Within ωB97M-V/SMD//B3LYP-D4, Si–C bond breaking by HF2⁻ ions in aqueous solution for SiF3–CH2NH2, a cluster model of an unexposed or plasma-treated low-k dielectric film (1 M etchant, 3 more waters treated explicitly, associative channel) (remark: this method missed its lab check) is found to have a relative electronic energy of the first intermediate (adduct, separated reactants = 0) of -136.8 kJ/mol, a TS2 electronic energy referenced to the free reactants (Si-F bond-forming step) of -113.1 kJ/mol, a relative electronic energy of the second intermediate (adduct, separated reactants set to zero) of -166.9 kJ/mol, an E_rel(TS3) vs. separated reactants, Si-C breaking, 3 H transferred of -28.6 kJ/mol and an electronic energy of the product complex relative to the isolated reactants of -260.2 kJ/mol.
Within ωB97M-V/SMD//B3LYP-D4, the nucleophilic cleavage by F⁻ of the Si–N bond in the SiF3-N(SiH3)2 cluster model of Si3N4 in aqueous media (1 M etchant, 2 more waters treated explicitly, associative channel) (remark: this method missed its lab check) is found to have a relative electronic energy of the first intermediate (adduct, separated reactants = 0) of -114.3 kJ/mol, a TS2 electronic energy referenced to the free reactants (Si-O bond-forming step) of -91.9 kJ/mol, a relative electronic energy of the second intermediate (adduct, separated reactants set to zero) of -105.6 kJ/mol, a ΔE(TS3) vs. separated reactants (2 H transfers) of -53.8 kJ/mol, an electronic energy of INT3 (adduct) relative to the separated reactants of -122.8 kJ/mol and an electronic energy of the fourth transition state (Si–N bond breaking) with respect to the isolated reactants of -120.5 kJ/mol.